Simulation summary

* AlIn5WO12 (P1): TPSS (remark: doubtful: it includes the strain energy of another functional's geometry) excess enthalpy over a mechanical mixture of R-3 Al6WO12 and R-3 In6WO12 16.29 meV atom⁻¹